Calculated properties

We ran ωB97X-D3(BJ) on gaseous WHCl4 (name: tetrachlorohydridotungsten) and found that its largest Cl-W-H angle is 123 degrees.